Calculated properties

MACE-MPA-0 (machine-learned potential) predicts that a (010) slab of monoclinic Cd2ORb2Se2 (C2/m) (8.5 Å thin film) has an E_surf of 0.37 J/m^2.